First-principles data

We ran r2SCAN+rVV10 on a Hf atom (bonded to 4 F) of gaseous hafnium tetrafluoride (HfF4) (molecule in vacuo) and found that its Hf–F bond length is 1.89 angstrom.